compound  system  functional  remark  result
low-density amorphous structure of InGaZnO4 at 5.53 grams per cubic centimetre  In atom (bonded to 5 O at 2.09 to 2.24 Å), defect-free, melt-quenched sample 2  LAK on r2SCAN geometries  such values missed their lab check, which had only other elements; a learned potential made the glass  ¹¹⁵In nuclear quadrupole coupling constant (C_Q) -207 MHz
amorphous InGaZnO_x (In/Ga/Zn molar ratio 4/1/1)  In atom (bonded to 4 O; to 5 O without the defect; 2.27 Å from the defect) at an O vacancy holding one H (charge -1; as H on metal; the missing O was bonded to 1 In and 2 Ga; nearest metals Zn at 1.7 Å, In at 1.8 Å, In at 2.3 Å, In at 2.4 Å and Ga at 3.5 Å)  LAK on r2SCAN geometries  such values missed their lab check, which had only other elements; a learned potential made the glass; metals trap two of the electrons, and in HSE06 such forms are almost never as stable as charge +1  ¹¹⁵In nuclear quadrupole coupling constant (C_Q) 271 MHz
amorphous InGaZnO_x (In/Ga/Zn molar ratio 2/1/1)  In atom (bonded to 6 O; 2.99 Å from the defect) at interstitial H (charge -1; as a hydroxyl; nearest metals In at 2.5 Å, In at 2.7 Å, Zn at 2.7 Å, In at 2.8 Å and Ga at 3.0 Å)  HSE06 on r2SCAN geometries  such values missed their lab check, which had only other elements; a learned potential made the glass; metals trap two of the electrons, and in HSE06 such forms are almost never as stable as charge +1; includes a lasting rearrangement of the glass  ¹¹⁵In nuclear quadrupole coupling constant (C_Q) 100 MHz
amorphous ternary oxide containing indium and gallium in a mole ratio of 1 to 1  In atom (neighbours O at 2.01, 2.11, 2.14, 2.16, 2.29 and 2.45 Å; nearest metal Ga at 3.10 Å; 2.45 Å from the defect) at an O vacancy (charge +2; the missing O was bonded to 1 In and 2 Ga; nearest metals Ga at 1.9 Å, In at 2.5 Å, Ga at 2.7 Å, In at 3.4 Å and Ga at 3.5 Å)  HSE06 on r2SCAN geometries  such values missed their lab check, which had only other elements; a learned potential made the glass; includes a lasting rearrangement of the glass; the sign means little, as η is near 1  ¹¹⁵In nuclear quadrupole coupling constant (C_Q) -302 MHz; quadrupolar asymmetry parameter η_Q 0.99
amorphous In-Ga-Zn oxide (In:Ga:Zn = 5:1:6)  In atom (with a share of the trapped electrons; neighbours O at 2.15, 2.17 and 2.18 Å; nearest metal Zn at 2.67 Å; 4.34 Å from the defect) at interstitial H (charge -1; as a hydroxyl; nearest metals In at 2.6 Å, In at 2.7 Å, In at 2.7 Å, Zn at 2.8 Å and Ga at 2.9 Å)  HSE06 on r2SCAN geometries  such values missed their lab check, which had only other elements; a learned potential made the glass; metals trap two of the electrons, and in HSE06 such forms are almost never as stable as charge +1; includes a lasting rearrangement of the glass  ¹¹⁵In nuclear quadrupole coupling constant (C_Q) 391 MHz; quadrupolar asymmetry parameter η_Q 0.83
amorphous InGaZnO_x (In/Ga/Zn molar ratio 2/1/2)  In atom (bonded to 5 O; to 6 O without the defect; 3.20 Å from the defect) at an O vacancy holding one H (charge -1; as H on metal; the missing O was bonded to 2 Ga and 1 Zn; nearest metals Zn at 1.7 Å, Ga at 1.8 Å, Ga at 2.6 Å, Zn at 2.9 Å and In at 3.2 Å)  HSE06 on r2SCAN geometries  such values missed their lab check, which had only other elements; a learned potential made the glass; it may ionize in a larger cell; metals trap two of the electrons, and in HSE06 such forms are almost never as stable as charge +1; includes a lasting rearrangement of the glass  ¹¹⁵In nuclear quadrupole coupling constant (C_Q) 215 MHz
amorphous In-Zn oxide (In:Zn = 1:2)  In atom (bonded to 5 O; 3.22 Å from the defect) at an O vacancy holding two H (charge 0; as two H on metals; the missing O was bonded to 4 In; nearest metals In at 2.3 Å, In at 2.6 Å, In at 2.6 Å, In at 2.8 Å and Zn at 3.0 Å)  LAK on r2SCAN geometries  such values missed their lab check, which had only other elements; a learned potential made the glass  ¹¹⁵In nuclear quadrupole coupling constant (C_Q) -281 MHz
amorphous ternary oxide containing indium and zinc in a mole ratio of 5 to 1  In atom (bonded to 6 O at 2.06 to 2.35 Å), defect-free, melt-quenched sample 1  HSE06 on r2SCAN geometries  such values missed their lab check, which had only other elements; a learned potential made the glass  ¹¹⁵In nuclear quadrupole coupling constant (C_Q) 168 MHz
amorphous InGaZnO_x (In/Ga/Zn molar ratio 1/2/1)  In atom (bonded to 5 O; 2.77 Å from the defect) at interstitial H (charge +1; as a hydroxyl; nearest metals Zn at 2.4 Å, Ga at 2.4 Å, In at 2.4 Å, Ga at 2.8 Å and In at 2.8 Å)  DFT-r2SCAN  such values missed their lab check, which had only other elements; a learned potential made the glass  ¹¹⁵In nuclear quadrupole coupling constant (C_Q) -166 MHz; quadrupolar asymmetry parameter η_Q 0.81
amorphous InGaZnO_x (In/Ga/Zn molar ratio 1/1/2)  In atom (bonded to 5 O at 2.06 to 2.30 Å), defect-free, melt-quenched sample 6  DFT-r2SCAN  such values missed their lab check, which had only other elements; a learned potential made the glass  ¹¹⁵In nuclear quadrupole coupling constant (C_Q) -138 MHz; quadrupolar asymmetry parameter η_Q 0.12
amorphous ternary oxide containing indium and zinc in a mole ratio of 1 to 1  In atom (bonded to 5 O at 2.03 to 2.28 Å), defect-free, melt-quenched sample 1  r2SCAN with semicore states  such values missed their lab check, which had only other elements; a learned potential made the glass; the sign means little, as η is near 1  ¹¹⁵In nuclear quadrupole coupling constant (C_Q) 274 MHz
amorphous In-Ga-Zn oxide (In:Ga:Zn = 3:1:2)  In atom (with a share of the trapped electrons; neighbours O at 2.22, 2.25, 2.28 and 2.35 Å; nearest metal In at 3.03 Å; 1.52 Å from the defect) at an O vacancy (charge 0; the missing O was bonded to 2 In and 1 Ga; nearest metals In at 1.5 Å, In at 1.6 Å, Ga at 2.9 Å, Ga at 3.1 Å and In at 3.4 Å)  DFT-r2SCAN  such values missed their lab check, which had only other elements; a learned potential made the glass; it may ionize in a larger cell; includes a lasting rearrangement of the glass  ¹¹⁵In nuclear quadrupole coupling constant (C_Q) -212 MHz; quadrupolar asymmetry parameter η_Q 0.55
amorphous ternary oxide containing indium and gallium in a mole ratio of 3 to 1  In atom (bonded to 5 O; to 6 O without the defect; 3.63 Å from the defect) at interstitial H (charge -1; as H on metal; nearest metals In at 1.8 Å, In at 2.0 Å, Ga at 3.3 Å, Ga at 3.4 Å and Ga at 3.5 Å)  LAK on r2SCAN geometries  such values missed their lab check, which had only other elements; a learned potential made the glass; usually not the lowest form at this charge; includes a lasting rearrangement of the glass  ¹¹⁵In nuclear quadrupole coupling constant (C_Q) -262 MHz
amorphous InGaZnO_x (In/Ga/Zn molar ratio 3/1/1)  In atom (bonded to 5 O at 2.06 to 2.35 Å), defect-free, melt-quenched sample 2  r2SCAN with semicore states  such values missed their lab check, which had only other elements; a learned potential made the glass  ¹¹⁵In nuclear quadrupole coupling constant (C_Q) -283 MHz
amorphous ternary oxide containing indium and zinc in a mole ratio of 2 to 1  In atom (bonded to 5 O; to 6 O without the defect; 2.25 Å from the defect) at an O vacancy (charge 0; the missing O was bonded to 3 In; nearest metals In at 1.6 Å, In at 2.0 Å, In at 2.3 Å, In at 3.6 Å and In at 3.6 Å)  DFT-r2SCAN  such values missed their lab check, which had only other elements; a learned potential made the glass; it may ionize in a larger cell  ¹¹⁵In nuclear quadrupole coupling constant (C_Q) 181 MHz; quadrupolar asymmetry parameter η_Q 0.30
amorphous InGaZnO_x (In/Ga/Zn molar ratio 10/1/1)  In atom (bonded to 5 O at 2.07 to 2.27 Å), defect-free, melt-quenched sample 3  LAK on r2SCAN geometries  such values missed their lab check, which had only other elements; a learned potential made the glass; the sign means little, as η is near 1  ¹¹⁵In nuclear quadrupole coupling constant (C_Q) -280 MHz
amorphous In2O3  In atom (bonded to 6 O; to 5 O without the defect; 3.29 Å from the defect) at interstitial H (charge -1; as a hydroxyl; nearest metals In at 2.6 Å, In at 2.7 Å, In at 2.7 Å, In at 2.8 Å and In at 2.9 Å)  LAK on r2SCAN geometries  such values missed their lab check, which had only other elements; a learned potential made the glass; it may ionize in a larger cell; metals trap two of the electrons, and in HSE06 such forms are almost never as stable as charge +1  ¹¹⁵In nuclear quadrupole coupling constant (C_Q) -76 MHz
amorphous In-Ga-Zn oxide (In:Ga:Zn = 1:3:2)  In atom (bonded to 6 O at 2.13 to 2.24 Å), defect-free, quenched sample 4  HSE06 on r2SCAN geometries  such values missed their lab check, which had only other elements; a learned potential made the glass; the sign means little, as η is near 1  ¹¹⁵In nuclear quadrupole coupling constant (C_Q) 152 MHz
amorphous InGaZnO_x (In/Ga/Zn molar ratio 2/2/1)  In atom (with a share of the trapped electrons; neighbours O at 2.15, 2.18, 2.27, 2.31 and 2.39 Å; nearest metal In at 2.83 Å; 2.74 Å from the defect) at interstitial H (charge -1; as a hydroxyl; nearest metals Ga at 2.4 Å, In at 2.6 Å, In at 2.7 Å, In at 3.2 Å and In at 3.2 Å)  HSE06 on r2SCAN geometries  such values missed their lab check, which had only other elements; a learned potential made the glass; metals trap two of the electrons, and in HSE06 such forms are almost never as stable as charge +1; includes a lasting rearrangement of the glass  ¹¹⁵In nuclear quadrupole coupling constant (C_Q) -280 MHz; quadrupolar asymmetry parameter η_Q 0.29
amorphous In-Ga-Zn oxide (In:Ga:Zn = 1:4:1)  In atom (with a share of the trapped electrons; neighbours O at 2.09, 2.14, 2.24, 2.31 and 2.59 Å; nearest metal In at 2.82 Å; 3.92 Å from the defect) at interstitial H (charge -1; as a hydroxyl; nearest metals Ga at 2.4 Å, Ga at 2.5 Å, In at 2.6 Å, Ga at 2.7 Å and In at 2.9 Å)  HSE06 on r2SCAN geometries  such values missed their lab check, which had only other elements; a learned potential made the glass; metals trap two of the electrons, and in HSE06 such forms are almost never as stable as charge +1; includes a lasting rearrangement of the glass; the sign means little, as η is near 1  ¹¹⁵In nuclear quadrupole coupling constant (C_Q) 182 MHz; quadrupolar asymmetry parameter η_Q 0.91
amorphous InGaZnO_x (In/Ga/Zn molar ratio 5/1/3)  In atom (bonded to 6 O at 2.07 to 2.31 Å), defect-free, melt-quenched sample 1  LAK on r2SCAN geometries  such values missed their lab check, which had only other elements; a learned potential made the glass  ¹¹⁵In nuclear quadrupole coupling constant (C_Q) 214 MHz
amorphous ternary oxide containing indium and zinc in a mole ratio of 1 to 5  In atom (bonded to 5 O; 2.70 Å from the defect) at interstitial H (charge -1; as a hydroxyl; nearest metals Zn at 2.4 Å, Zn at 2.5 Å, Zn at 2.5 Å, Zn at 2.6 Å and Zn at 2.7 Å)  LAK on r2SCAN geometries  such values missed their lab check, which had only other elements; a learned potential made the glass; metals trap two of the electrons, and in HSE06 such forms are almost never as stable as charge +1; includes a lasting rearrangement of the glass  ¹¹⁵In nuclear quadrupole coupling constant (C_Q) -359 MHz
amorphous ternary oxide containing indium and gallium in a mole ratio of 1 to 2  In atom (bonded to 5 O; 2.71 Å from the defect) at an O vacancy (charge +2; the missing O was bonded to 1 In and 2 Ga; nearest metals Ga at 1.8 Å, Ga at 2.2 Å, In at 2.7 Å, Ga at 3.5 Å and Ga at 3.5 Å)  LAK on r2SCAN geometries  such values missed their lab check, which had only other elements; a learned potential made the glass; includes a lasting rearrangement of the glass  ¹¹⁵In nuclear quadrupole coupling constant (C_Q) 343 MHz